Computed values

Crystal  Space group  System  Theory  Remark  Formation energy from the elements [eV/atom]
tetragonal ordered PdPtSi₀.₇₅Ge₀.₂₅  I4mm, #107  -  DFT-HSE06  -  -0.77
hexagonal AlMnNb  P6₃/mmc, #194  FM spin arrangement  RPA@PBEsol  doubtful: it includes the strain energy of another functional's geometry  -0.22
CsCl3  R-3m  -  DFT (LDA)  doubtful: it includes the strain energy of another functional's geometry  -1.20
monoclinic ReSnSe₄  C2/m, #12  -  DFT-r2SCAN  doubtful: it includes the strain energy of another functional's geometry  -0.26
trigonal Zn₃Sn₃Se₅Te  P3m1, #156  -  DFT-PBEsol  -  -0.34
tetragonal In₄NPAs₂  P4̄m2, #115  -  WC  -  -0.07
orthorhombic In₂Ni₅  Cccm, #66  -  DFT-HSE06  doubtful: it includes the strain energy of another functional's geometry  -0.04
tetragonal ordered Hg₀.₈Zn₀.₂Se₀.₂Te₀.₈  I4̄m2, #119  -  vdW-DF2  -  -0.07
tetragonal Au₃Cr₅  P4/mmm, #123  -  MACE-MPA-0 (machine-learned potential)  -  0.24
trigonal TaTiS₂Te₂  P3m1, #156  -  r2SCAN+D3(BJ)  -  -1.00
tetragonal Ga₆MoNb  P4/mmm, #123  -  r2SCAN+rVV10  -  -0.24
monoclinic MoMgCa₂O₆  C2/m, #12  -  DFT-r2SCAN  doubtful: it includes the strain energy of another functional's geometry  -2.92
hexagonal TaSiSe₂  P6₃/mmc, #194  -  DFT-HSE06  -  -0.33
C5H8NO3PTe  P21/c  -  r2SCAN+D4  doubtful: it includes the strain energy of another functional's geometry  -0.54
tetragonal AuNi₂Cu₉  P4/mmm, #123  -  DFT-PBEsol  -  -0.01
CuSiSbS  R3m  -  DFT-PBEsol  -  -0.16